{"compound": "Pd5AuIn6", "space_group": "Cmmm", "method": "r2SCAN", "interband ε2 (3 eV)": 8.6, "interband ε2 (5 eV)": 7.5}